First-principles data

a Si vacancy near the interface of pseudomorphic Si0.5Ge0.5 on Si(001), 2.0 Å into the Si from interface 1, at a site bonded to 4 Si; DFT-HSE06 (remark: one site in one model); total spin magnetization in charge state -1 1 μB; smallest Si-Si interatomic distance across the vacant site (charge state -1) 2.79 Å; max. Hirshfeld spin per atom (Si, q = -1) 0.25 μB
amorphous In-Ga-Zn oxide (In:Ga:Zn = 1:3:2), O atom (bonded to 1 Ga and 2 Zn; 3.30 Å from the defect) at interstitial H (charge -1; as H on metal; nearest metals Zn at 1.7 Å, Zn at 1.7 Å, Zn at 2.4 Å, Zn at 3.1 Å and In at 3.1 Å); DFT-r2SCAN (remark: such values missed their lab check; a learned potential made the glass; usually not the lowest form at this charge); C_Q (e²qQ/h) of ¹⁷O 5.30 MHz; EFG asymmetry parameter η 0.48
reaction cyclo[C(CH3)(SiI)CHCHCHCH]* → (MeCp)* + SiI* on Si-terminated ZrSi2(021) (axes c < a < b); RPBE//rev-vdW-DF2 (remark: not checked against measurements); reaction energy at infinite separation of the adsorbed species -1.01 eV
silicon (Si) (Fd3̄m, #227), decohesion at a (111) layer of carbon atoms substituting for silicon, 1.95 C per nm² or 1 per 4 primitive cells of the plane, neutral cell, cut between atomic planes 2.36 Å apart, with C on the relaxed surface after cleaving; DFT-r2SCAN (remark: may depend on the slab's thickness; may be a surface state); ionization potential (IP) of the highest occupied state for the C-decorated surface 4.94 eV
clean Si(001)-2×1, strained by +3.0% in its plane, reaction Ge (second layer) + Si (top layer) → Ge (top layer) + Si (second layer) (direct exchange between the top two layers; the two bonded atoms swap places directly, with no adatom or vacancy to help), 2.51 nm² cell; RPBE//r²SCAN+rVV10 (remark: not checked against measurements; a bare dimer is flat rather than buckled in some state; a higher saddle may lie on the way; a structure isn't fully relaxed; on this stretched face a flat dimer may be lower; other bonds change too); activation energy 1.51 eV; backward barrier from an intermediate 1.82 eV
acid ionization of [Mo(H₂O)₆]³⁺ in water to H⁺ and the conjugate base [Mo(OH)(H₂O)₅]²⁺; LC-ωPBE-D3(BJ)/SMD//B3LYP-D4 with no outer waters and a literature proton hydration energy (remark: the same calculation in ωB97M-V/SMD missed its lab check; the method's mean absolute error on like measurements is 4.1 log units); pKa (25 °C) 0.4
single Zn atom on freestanding pristine monolayer HfSe₂ in the 1T phase; HSE06+rVV10 on r²SCAN+rVV10 geometries (remark: the same calculation in r2SCAN+rVV10 missed its lab check); −ΔE_ads at the most stable site, relative to the free atom 0.23 eV
I41/amd TiO₂ (anatase) as a freestanding (112) slab 6 cation layers thick, with 1 NH3 taken up on each face per 29 Å² cell; one-shot HSE06 on r²SCAN+rVV10 orbitals and geometries (remark: this method missed its lab check; sensitive to the arrangement of H; the k-mesh can miss a band edge); depth of the bulk valence band maximum below the average of the two surface vacuum levels 6.96 eV
reaction Ru(CH3C(CH)CHC(CH2)CH3)(EtCp)* → Ru(EtCp)* + CH3C(CH)CHC(CH2)CH3* on Ru(0001); optB88-vdW//rev-vdW-DF2 (remark: the same calculation in rev-vdW-DF2 missed its lab check; the barrier may be far too high, as the path may not begin at the reactant's lowest pose); forward activation barrier from the adsorbed reactant 0.43 eV
the reaction CH2NH* → CHNH* + H* on Al-terminated θ-CuAl2(001); optB88-vdW//rev-vdW-DF2 (remark: the same calculation in rev-vdW-DF2 missed its lab check); forward activation barrier from the adsorbed reactant 1.40 eV; TS energy vs. gas-phase reactant -1.19 eV
gallium nitride (GaN), N-site Ge (Ge_{N}), charge 0, spin 1/2, about C1 symmetry, nucleus: Ga with 4 N at 1.93 to 1.95 Å, 4.94 Å from the atom with the most spin; DD-PBE0 on HSE06 geometries (remark: the isotropic part lacks core polarization); isotropic hyperfine parameter a(⁶⁹Ga) 26.6 MHz; Ga-69 dipolar hyperfine constant A_dip (A∥ = A_iso + 2A_dip) 3.00 MHz
aqueous cleavage of the Si-O bond of Si(CH3)3-OSi(OH)3 (a cluster model of a silylated oxide or low-k film) by water (helped by H2PO4⁻), 3 further explicit waters, etchant at 1 mol/L, direct path with no adduct; ωB97M-V/C-PCM//B3LYP-D4 (remark: this method missed its lab check); Gibbs free energy of the reactant complex relative to the separated reactants at 25 °C 1.0 kJ/mol; ΔG(separated reactants → TS, 25 °C) for concerted Si–O bond formation and cleavage with 4 H transfers 120.8 kJ/mol; Gibbs free energy change from the separated reactants to the product complex at 25 °C 11.1 kJ/mol